Simulation summary

BaMn3S4 [Cmc21] by DFT (r2SCAN) => calculated E_gap 1.9 eV